First-principles data

| Formula | Case | Method | Remark | Free-surface segregation energy from a substitutional site in bulk CoSi2 (negative if bound) (solute on the graphene fracture surface) [eV] |
|---|---|---|---|---|
| substitutional Cl at the Co site of the coincident-site heterointerface between Si-terminated CoSi2(111) and a two-layer graphene stack | solute coverage of one atom per 1.10 nm², surface unit cells matched 3:7, relative rotation 10.9°, 0.1% and 0.1% strain on graphene | r2SCAN+rVV10 | not checked against measurements; an idealized interface, with no sites tried inside the graphene | -1.07 |